Compound & Case & Theory & Mean distance from O to 3 Si neighbours (for the defect's O) [Å] \\
\hline
4H-SiC & O$_{\mathrm{i}}$–As$_{\mathrm{Si}}$ center, 4H, q = -1, Cs symmetry & RPBE at r²SCAN's lattice & 1.748 \\